When a neutral Y interstitial in hexagonal close-packed Y (36-atom supercell, elemental reference states) is calculated with r2SCAN, the E_form is 2.41 eV.
Experiment gives CuAl (C2/m) a formation enthalpy of -9.5 kcal/mol (298 K). We ran PET-MAD-S 1.6 (machine-learned potential) on CuAl in R-3m and found that its heat of formation is -0.11 eV atom⁻¹.
We ran r2SCAN on a neutral Ag vacancy in β′-ZnAg in Pm-3m (32-atom cell) and found that its density of states within about 0.4 eV of the Fermi energy is 0.254 states/eV per atom.
We ran PBEsol on the (010) surface of Si3GeC2 in Cc (15.1 Å film) and found that its average nearest-neighbour interatomic distance is 1.958 Å, its geometric slab thickness excluding atomic radii is 14.59 Å and its minimum atomic pair distance r_min is 1.783 Å.
When AlScBi2O6 in I4/m, #87 is calculated with PBEsol, the mh* (harmonic average over directions) is 0.949 m0.
When a (11-20) surface slab of AlN (approximately 11 Å thick, with Ga on the outermost Al sites) is calculated with PBEsol, the IP is 6.11 eV.
When bulk MgO (rock-salt, Fm-3m) is measured, the band gap is 7.8 eV (approximate). When a (001)-oriented surface of MgO (film 17.0 angstroms in thickness) is calculated with HSEsol, the calculated minimum vertical band gap is 5.041 eV.
As measured, GaAu (Pnma) has a band gap of 0 eV (B31, a metal, no gap). We ran rVV10 on GaAu in Pnma, #62 and found that its calculated bandgap is 0.00 eV.